Calculated properties

Formula	Space group	System	Method	Remark	¹⁷O A-tensor eigenvalue of smallest magnitude [MHz]	¹⁷O A-tensor eigenvalue of intermediate magnitude [MHz]	¹⁷O HFC principal value Aii (greatest in magnitude) [MHz]	Core correction A1c to the ¹⁷O Fermi-contact hyperfine coupling [MHz]
monoclinic ZrO2	-	silicon incorporated on the zirconium sublattice adjacent to aluminum incorporated on the zirconium sublattice (Si_Zr–Al_Zr), charge 0, spin 1/2, about C1 symmetry, nucleus: O with 1 Si at 1.66 Å and 2 Zr at 2.21 to 2.78 Å, 2.12 Å from the atom with the most spin	HSE06	a lower, rearranged state exists	-10.3	-11.7	-199	53.1
HfO2	Pca21	Al on Hf's site next to a vacancy of O, charge +2, spin 1/2, on the O site with 4 Hf at a mean 2.18 Å, about C1 symmetry, nucleus: O with 1 Al at 1.96 Å and 2 Hf at 2.05 to 2.17 Å, 2.38 Å from the atom with the most spin	HSE06	the electron may be partly the host's own	-6.36	-6.99	-99.2	26.1
β-Ga2O3	C2/m	K on Ga's site, charge +1, spin 3/2, on the Ga site with 4 O at a mean 1.84 Å, about C1 symmetry, nucleus: O with 3 Ga at 1.86 to 2.05 Å, 5.41 Å from the atom with the most spin	HSE06	a lower, rearranged state exists	-6.08	-6.10	-41.1	9.92
HfZrO4	Pc	Co on Hf's site, polar orthorhombic phase, Hf and Zr in alternate (001) planes, charge -2, spin 3/2, about C1 symmetry, nucleus: O with 2 Zr at 2.11 to 2.21 Å, 1 Co at 2.14 Å and 1 Hf at 2.19 Å, 2.14 Å from the atom with the most spin	HSE06	-	-8.39	-8.58	-15.1	1.11
hexagonal La2O3	P-3m1	Ni on La's site, charge +1, spin 2, about Cs symmetry, nucleus: O with 1 Ni at 1.93 Å and 3 La at 2.35 Å, 1.93 Å from the atom with the most spin	HSE06	a lower, rearranged state exists	-6.99	-7.03	-25.7	5.92
corundum (Al2O3)	-	missing oxygen atom adjacent to gallium incorporated on the aluminum sublattice (v_O–Ga_Al), charge +1, spin 1/2, about C1 symmetry, nucleus: O with 4 Al at 1.88 to 1.96 Å, 3.13 Å from the atom with the most spin	HSE06	this charge is never the stable one	-14.7	-14.7	-27.8	3.10